{"formula": "Mg2NaCsSb2", "sg": "P4mm", "xc": "PBEsol", "electron band mass [m₀]": 0.14}